DFT results

monoclinic InGaF4 (100) in #14 by DFT (r2SCAN) (remark: may be polar) => surface energy 0.92 J/m²
Ta9In3N4 in P-31m by DFT (r2SCAN) => density 13.74 g/cm³, cohesive energy 6.80 eV/atom, states at Fermi level 0.466 per eV per atom
CaHf3O7 in R-3m, (10-17) surface by DFT (r2SCAN) => surface energy 0.86 J/m²
tetragonal KNaCaY2ZrSb2SeCl2 in #129 by DFT (LDA) => net moment 0.00 μB per atom